Simulation summary

| Formula | Case | Theory | Remark | Δ‡G at 25 °C (greatest increase from the reactants or any preceding local minimum) [kJ/mol] |
|---|---|---|---|---|
| the aqueous cleavage of the Si-O bond of Si(OH)3-OGa(OH)2(H2O) (a cluster model of a silicate of Ga) by HF | 3 further explicit waters, etchant at 1 mol/L, an alternative to the lowest path found, associative path | r²SCAN-D4/SMD//B3LYP-D4 | this method missed its lab check; the metal has fewer neighbors than in many solids, so may react far more easily than its film; the metal may hold too few waters; forms with a further bridge, which can be much lower, were left out | 61.4 |